{"compound": "ferroelectric t-PbTiO3(001) (P4mm) between (001)-oriented platinum plates with no voltage across them", "system": "9 cation planes thick, ending in TiO2, fcc Pt strained to fit the film, abrupt single-domain model", "method": "r²SCAN+rVV10", "remark": "not checked against measurements; the film is so thin that its interfaces distort its middle; a band edge is near the Fermi level in r2SCAN+rVV10, so carriers may spill into the film", "internal electric field along the film normal (positive along the polarization) [MV/cm]": -3.8}
{"compound": "short-circuited metal-insulator-metal stack (metal: Al(111), insulator: wurtzite Al0.67Sc0.33N(0001))", "system": "8 cation planes thick, ordered alloy with zigzag chains of the rarer cation, fcc Al strained to fit the film, abrupt single-domain model, with 1/3 F added for each outermost cation at its top interface, polarized toward the top interface", "method": "PBEsol on r²SCAN+rVV10 geometries", "remark": "not checked against measurements; an electrode reconstructed", "internal electric field along the film normal (positive along the polarization) [MV/cm]": -0.5}
{"compound": "short-circuited metal-insulator-metal stack (metal: Pt(111), insulator: wurtzite Al0.67Sc0.33N(0001))", "system": "8 cation planes thick, ordered alloy with zigzag chains of the rarer cation, fcc Pt strained to fit the film, abrupt single-domain model, with 1/3 N removed for each outermost cation at its top interface, polarized away from the top interface", "method": "TASK on r²SCAN+rVV10 geometries", "remark": "not checked against measurements", "internal electric field along the film normal (positive along the polarization) [MV/cm]": 3.8}
{"compound": "(001)-oriented polar orthorhombic HfO2 (space group Pca2_1) between short-circuited (111)-oriented aluminum electrodes", "system": "8 cation planes thick, fcc Al strained to fit the film, abrupt single-domain model, polarization counted from cubic fluorite", "method": "RPBE on r²SCAN+rVV10 geometries", "remark": "not checked against measurements; the electrode is strained by up to 7.3%", "internal electric field along the film normal (positive along the polarization) [MV/cm]": 0.2}
{"compound": "short-circuited TiN(111)/Hf0.5Zr0.5O2(001)/TiN(111) capacitor with a polar Pca2_1 film and Ti-terminated electrodes", "system": "8 cation planes thick, ordered alloy, rock-salt TiN strained to fit the film, abrupt single-domain model, polarization counted from cubic fluorite, with 1/6 O removed for each outermost cation at its top interface, polarized toward the top interface", "method": "RPBE on r²SCAN+rVV10 geometries", "remark": "not checked against measurements; a band edge is near the Fermi level in r2SCAN+rVV10, so carriers may spill into the film", "internal electric field along the film normal (positive along the polarization) [MV/cm]": -2.8}
{"compound": "a shorted capacitor of tetragonal (P4mm) BaTiO3 (001) between Pt(001) electrodes", "system": "17 cation planes thick, ending in TiO2, fcc Pt strained to fit the film, abrupt single-domain model", "method": "r²SCAN+rVV10", "remark": "not checked against measurements; carriers spilled into the film in r2SCAN+rVV10, so barriers and fields reflect a pinned band edge, not the interface", "internal electric field along the film normal (positive along the polarization) [MV/cm]": -1.9}
{"compound": "ferroelectric orthorhombic (Pca2_1) ZrO2(001) sandwiched between NiAl(110) electrodes under short-circuit conditions", "system": "8 cation planes thick, CsCl-type NiAl strained to fit the film, abrupt single-domain model, polarization counted from cubic fluorite", "method": "PBEsol on r²SCAN+rVV10 geometries", "remark": "not checked against measurements; the electrode is strained by up to 7.8%; an electrode reconstructed", "internal electric field along the film normal (positive along the polarization) [MV/cm]": -2.0}
{"compound": "(001)-oriented polar orthorhombic Hf0.5Zr0.5O2 (space group Pca2_1) between short-circuited (110)-oriented molybdenum electrodes", "system": "8 cation planes thick, ordered alloy, bcc Mo strained to fit the film, abrupt single-domain model, polarization counted from cubic fluorite, with 1/2 F added for each outermost cation at its top interface, polarized toward the top interface", "method": "TASK on r²SCAN+rVV10 geometries", "remark": "not checked against measurements", "internal electric field along the film normal (positive along the polarization) [MV/cm]": 0.6}
{"compound": "a shorted capacitor of polar (Pca21) HfO2 (111) between V-ended VN(111) electrodes", "system": "6 cation planes thick, rock-salt VN strained to fit the film, abrupt single-domain model, polarization counted from cubic fluorite", "method": "PBEsol on r²SCAN+rVV10 geometries", "remark": "not checked against measurements; the electrode is strained by up to 7.3%; an electrode reconstructed", "internal electric field along the film normal (positive along the polarization) [MV/cm]": 1.0}
{"compound": "a shorted capacitor of tetragonal (P4mm) KNbO3 (001) between Pt(001) electrodes", "system": "17 cation planes thick, ending in KO, fcc Pt strained to fit the film, abrupt single-domain model", "method": "PBEsol on r²SCAN+rVV10 geometries", "remark": "not checked against measurements; a band edge may be pinned at the Fermi level", "internal electric field along the film normal (positive along the polarization) [MV/cm]": -2.4}
{"compound": "CoSi2(001)/Pca2_1-Hf0.5Zr0.5O2(001)/CoSi2(001) junction in short circuit with Si termination of both electrodes", "system": "8 cation planes thick, ordered alloy, fluorite-type CoSi2 strained to fit the film, abrupt single-domain model, polarization counted from cubic fluorite, with 1 O removed for each outermost cation at its top interface, polarized toward the top interface", "method": "LDA on r²SCAN+rVV10 geometries", "remark": "not checked against measurements; the electrode is strained by up to 5.1%", "internal electric field along the film normal (positive along the polarization) [MV/cm]": -3.8}
{"compound": "(111)-oriented polar orthorhombic Hf0.5Zr0.5O2 (space group Pca2_1) between short-circuited (0001)-oriented ruthenium electrodes", "system": "6 cation planes thick, ordered alloy, hcp Ru strained to fit the film, abrupt single-domain model, polarization counted from cubic fluorite, with Y in place of all the outermost cations and 1/2 O removed for each outermost cation at its top interface, polarized away from the top interface", "method": "RPBE on r²SCAN+rVV10 geometries", "remark": "not checked against measurements", "internal electric field along the film normal (positive along the polarization) [MV/cm]": -3.6}
{"compound": "(001)-oriented polar orthorhombic Hf0.5Zr0.5O2 (space group Pca2_1) between short-circuited (110)-oriented tungsten electrodes", "system": "8 cation planes thick, ordered alloy, bcc W strained to fit the film, abrupt single-domain model, polarization counted from cubic fluorite, with La in place of all the outermost cations and 1/2 O removed for each outermost cation at its top interface, polarized away from the top interface", "method": "r²SCAN+rVV10", "remark": "not checked against measurements", "internal electric field along the film normal (positive along the polarization) [MV/cm]": -1.9}
{"compound": "short-circuited metal-insulator-metal stack (metal: Pt(111), insulator: wurtzite AlN(0001))", "system": "16 cation planes thick, fcc Pt strained to fit the film, abrupt single-domain model", "method": "RPBE on r²SCAN+rVV10 geometries", "remark": "not checked against measurements; an electrode reconstructed", "internal electric field along the film normal (positive along the polarization) [MV/cm]": 0.0}
{"compound": "wurtzite-phase Al0.67Sc0.33N (0001) layer between two grounded Ir-terminated IrAl (001) contacts", "system": "8 cation planes thick, ordered alloy with zigzag chains of the rarer cation, CsCl-type IrAl strained to fit the film, abrupt single-domain model", "method": "r²SCAN+rVV10", "remark": "not checked against measurements; the electrode is strained by up to 5.7%", "internal electric field along the film normal (positive along the polarization) [MV/cm]": -2.7}
{"compound": "short-circuited metal-insulator-metal stack (metal: Cu(110), insulator: wurtzite AlN(0001))", "system": "8 cation planes thick, fcc Cu strained to fit the film, abrupt single-domain model", "method": "r²SCAN+rVV10", "remark": "not checked against measurements", "internal electric field along the film normal (positive along the polarization) [MV/cm]": -6.9}